Calculated properties

hybrid DFT (HSE06) predicts that Te-site Nb (Nb$_{Te}$) in double perovskite NaMgLaTeO$_{6}$ (site fraction 1/4) has a calculated widest gap near the Fermi level of 4.456 eV, a calculated gap between filled and empty levels of 0.491 eV, a net spin moment of the cell of 1 μB and a largest spin moment on one atom of 0.431 μB.
hybrid DFT (HSE06) gives K-site Lu (Lu$_{K}$) in rhombohedral potassium niobium oxide (R3m) (site fraction 1/7) a calculated widest gap near the Fermi level of 3.158 eV and a calculated gap between filled and empty levels of 0.000 eV.
hybrid DFT (HSE06) predicts that S-site Se (Se$_{S}$) in CsRbS$_{2}$ (Imm2) (6.25% Se doping) has a calculated widest gap near the Fermi level of 2.709 eV and a calculated gap between filled and empty levels of 2.709 eV.
hybrid DFT (HSE06) predicts that a neutral Br-on-Mn antisite in RbMnCl2Br (I4/mcm) (40-atom cell) has a calculated widest gap near the Fermi level of 1.762 eV, a net spin moment of the cell of 2 μB and a largest spin moment on one atom of 4.626 μB.
HISS predicts that neutral He in an interstitial position (He$_{i}$) in RbHgGaF$_{6}$ (P312) (supercell of 27 atoms) has a calculated widest gap near the Fermi level of 6.233 eV and a calculated gap between filled and empty levels of 6.233 eV.
hybrid DFT (HSE06) predicts that Cu-site Cd (Cd$_{Cu}$) in Cu$_{2}$ZnSnSe$_{4}$ (CZTSe) (I$\bar{4}$2m) (site fraction 1/8) (remark: doubtful) has a calculated widest gap near the Fermi level of 0.425 eV. When undoped Cu2ZnSnSe4 (tetragonal, I-4) is measured, the band gap is 1.0 eV.
hybrid DFT (HSE06) predicts that K$_{3}$GeSe$_{3}$ (C2/m) has a calculated widest gap near the Fermi level of 2.850 eV and a calculated gap between filled and empty levels of 2.850 eV.
hybrid DFT (HSE06) gives a neutral Sc antisite on the Lu site (Sc$_{Lu}$) in YLuSc$_{2}$O$_{6}$ (R3) (supercell of 40 atoms) a calculated widest gap near the Fermi level of 6.221 eV and a calculated gap between filled and empty levels of 6.221 eV.